Computed values

## Ga2AlAs3 in I-4m2, +1% biaxial strain in the (001) plane
GGA-PBEsol results
strain-induced change in total energy: 1.449 meV/atom
mean in-plane normal stress in the tension-positive convention: 1.077 GPa

## HfTe2 in P63mc, +2% biaxial strain in the (0001) plane, other dimensions held
optB88-vdW results
remark: without LO-TO splitting
maximum zone-center phonon frequency (no LO-TO splitting): 169 cm-1

## TiAg2In in P2/m
GGA-PBEsol results
V/N: 18 Å^3/atom

## Ga4TeSeS2 in Cm, -1% biaxial strain in the (100) plane
vdW-DF-C09 results
V/N: 24 Å^3/atom